According to HSE06 ΔSCF on r2SCAN geometries, an O atom (of a hydroxyl; neighbours Ga at 1.94 Å (which has 4 O), In at 2.29 Å (5 O), In at 2.59 Å (6 O); H at 0.976 Å; 0.98 Å from the defect) at an O vacancy holding two H (charge +2; as one H on metal and a hydroxyl; the missing O was bonded to 2 In, 1 Ga and 1 Zn; nearest metals Ga at 1.9 Å, Zn at 2.1 Å, In at 2.3 Å, In at 2.5 Å and Zn at 3.3 Å) in InGaZnO4 (amorphous, quench rate = 3 K/ps) (remark: a learned potential made the glass; without the cell's charged background, about 0.2 eV higher per unit of positive charge) has an O 1s chemical shift in binding energy, referenced to the average of all O sites in the defect-free film of 1.97 eV.